Simulation summary

BaEuAg2S2F2 (space group P4mm) was studied in HSE06, where its theoretical smallest direct gap equals 1.26 eV.
Within HSE06, TlCd2InF8 (space group P2/m) is found to have a theoretical smallest direct gap of 4.08 eV, a theoretical band gap with SOC of 3.28 eV and a theoretical minimum direct band gap with spin-orbit coupling of 4.06 eV.
CuHf2F11 (space group C2/c) was studied in HSE06, where its theoretical smallest direct gap equals 2.85 eV and its theoretical band gap with SOC equals 2.85 eV.
Within HSE06, CsKSiTeS2 (space group C2/m) is found to have a theoretical smallest direct gap of 3.09 eV, a theoretical band gap with SOC of 2.81 eV and a theoretical minimum direct band gap with spin-orbit coupling of 2.96 eV.
Within HSE06, RbCeMgBr6 (space group P-31c) is found to have a theoretical smallest direct gap of 4.81 eV.
Within HSE06, Y2MnNpO8 (space group C2/m) is found to have a theoretical smallest direct gap of 2.41 eV and a theoretical band gap with SOC of 2.35 eV.
Within r²SCAN, NaScNb(PO4)3 (space group R3c) is found to have a theoretical smallest direct gap of 3.08 eV.
Within HSE06, LiMnSc4S8 (space group Cm) is found to have a theoretical smallest direct gap of 1.19 eV.